When trigonal ZnMgS2 (11-20) (space group P3m1) (5.8 Å slab) is calculated with HSE06, the calculated smallest direct gap is 4.097 eV.
When stibnite Sb2S3 (space group Pnma) is calculated with rev-vdW-DF2, the calculated smallest direct gap is 1.222 eV. Experiment gives it a smallest direct gap of 1.72 eV (single crystal, optical absorption).